{"compound": "O vacancy with added N near the amorphous Al₂O₃/amorphous InGaZnO₄ interface", "system": "0.6 Å into the amorphous Al2O3 from interface 1", "method": "r2SCAN", "remark": "one site in one model; the passivant doesn't stay bonded at the defect; includes a wider rearrangement of the stack; an unsure charge correction; its depth differs with its charge; the same calculation in HSE06 missed its lab check", "(+5/-1) charge transition level above the VBM of amorphous InGaZnO₄ [eV]": 1.01}
{"compound": "C_O with added H near the a-SiO₂/a-InGaZnO₄ interface", "system": "2.5 Å into the amorphous InGaZnO4 from interface 2", "method": "HISS", "remark": "one site in one model; a metastable level in HSE06; includes a wider rearrangement of the stack; its depth differs with its charge; the same calculation in HSE06 missed its lab check", "(0/-1) charge transition level above the VBM of amorphous InGaZnO₄ [eV]": 2.06}
{"compound": "Al_Ga with added F near the a-HfO₂/a-InGaZnO₄ interface", "system": "1.0 Å into the amorphous InGaZnO4 from interface 1", "method": "r2SCAN", "remark": "one site in one model; a metastable level in HSE06; the glass itself may hold the carrier; the passivant doesn't stay bonded at the defect; includes a wider rearrangement of the stack; involves a charge at which the stack's own anions bond to each other; the same calculation in HSE06 missed its lab check", "(+1/0) charge transition level above the VBM of amorphous InGaZnO₄ [eV]": 1.31}